Calculated properties

At the HSE12s level, CdIr4Mg2Si in #42 shows a calculated energy gap of 0.00 eV.